Simulation summary

[rMS-RPBEl] CsH₄N₂Na (Pm, No. 6): electron band mass = 0.50 m_0
[TASK] C₆N₆Na₂RuZn (Fm3̄m, No. 225): electron band mass = 1.31 m_0
[HSE] LiZn2InO4 (I-42m): electron band mass = 0.30 m_0
[r²SCAN] AlAs₃BGa (P3m1, No. 156): electron band mass = 0.12 m_0
[r²SCAN] CsH₄PdRb (Pmmm, No. 47): electron band mass = 0.36 m_0
[r²SCAN] Br₅CsIn₄ (I4/m, No. 87): electron band mass = 0.60 m_0
[mBJ] Cl₂Kr (P4₂/mnm, No. 136) (remark: doubtful): electron band mass = 1.65 m_0
[r²SCAN+rVV10] CaMo₂O₈Pb (I4̄, No. 82): electron band mass = 2.11 m_0
[GAM] RbO2Cl (C2/c) (remark: doubtful): electron band mass = 2.88 m_0
[r²SCAN] KH2I (Pmmn): electron band mass = 0.49 m_0
[LDA] GaI₄Na₃ (I4/mmm, No. 139): electron band mass = 0.25 m_0
[r²SCAN] Ga5P3Se3 (Pmm2): electron band mass = 0.22 m_0